With vdW-DF-cx, we obtain for VMn₂ in No. 139 an average volume per atom of 11.2 Å3/atom.
With r²SCAN, we obtain for BNbO₄ in No. 216 (+2% equibiaxial strain in (001)) a static relative permittivity of 5.6.
Calculations on IrAsTe in No. 198 with PET-OMat-S (machine-learned potential) yield a heat of formation of -0.43 eV per atom.
With AM05, we obtain for MgZn3O4 in P-43m an average volume per atom of 11.9 Å3/atom.
With PET-OMat-S (machine-learned potential), we obtain for Heusler Co₂MnSb in No. 225 a heat of formation of -0.09 eV per atom.
With TM, we obtain for HgCd₃STe₃ in No. 160 a heat of formation of -0.30 eV per atom.
Calculations on Sc₂O₂Se in No. 164 with LC-ωPBE yield an average volume per atom of 14.2 Å3/atom.
With GGA-PBEsol, we obtain for Pb₂Ge₂STe₃ in No. 160 (+2.4% equibiaxial strain in (0001)) (remark: without LO-TO splitting) a highest-frequency Γ mode without LO–TO splitting of 188 cm⁻¹.
Calculations on Nb5Mo in Cmmm (-2.4% uniaxial strain along [010]) with MACE-MPA-0 (machine-learned potential) yield a lowest q = 0 optical phonon frequency ν_opt (minus sign if imaginary) of 125.1 cm⁻¹.
Calculations on NaInO₂ in No. 166 with LDA yield an average volume per atom of 11.9 Å3/atom.
With HSEsol, we obtain for Cd2Hg2ZnTe5 in R3m an electron effective mass of 0.05 m_e.
With LDA, we obtain for Al2BAs3 in P3m1 (-0.5% uniaxial strain along [0001]) an average volume per atom of 19.3 Å3/atom.
Calculations on TiNi₂ in No. 227 (+1.6% [001] uniaxial strain) with r²SCAN yield a lowest q = 0 optical phonon frequency ν_opt (minus sign if imaginary) of -32.28 cm⁻¹.
With rev-vdW-DF2, we obtain for 2H-MoTe2 in P63/mmc (-2% biaxial strain in the (0001) plane) a strain energy per atom of 10.71 meV/atom and an average in-plane normal stress (+ tensile, − compressive) of -3.230 GPa.
With MACE-MPA-0 (machine-learned potential), we obtain for LiIrO₂ in No. 166 an average volume per atom of 10.1 Å3/atom.
With WC, we obtain for AlRuPdIn in No. 216 a N(E) within ~0.2 eV of E_F of 0.437 states/eV per atom and a Fermi-surface average of v_F of 4.904 10⁵ m/s.